First-principles data

formula; symmetry; system; method; remark; result
W2SeTe3; P3m1; -4.5% uniaxial strain along [1-100]; rev-vdW-DF2; -; atomic volume 23.5 Å^3/atom
trigonal WSSe; P3m1; (0001)-plane biaxial strain: +1.6%; PBE+D3(BJ); -; atomic volume 19.0 Å^3/atom
tetragonal SnFCl; P4/nmm; -; HSE06@PBE; -; computed energy band gap 3.25 eV
rock-salt lithium chloride; -; (110)-plane biaxial strain: +2.4%; rSCAN; doubtful; m_h* (harmonic average over directions) 1.171 m₀